Calculated properties

| Crystal | Space group | Case | Theory | Result |
|---|---|---|---|---|
| HfCoPt2 | I4/mmm | - | DFT (PBEsol) | net magnetization 0.36 μ_B/atom |
| IrZnGa4 | No. 140 | H_i^{0}, calculated in a cell of 24 atoms | DFT (r2SCAN) | DOS within ~0.4 eV of E_F 0.348 states/eV per atom |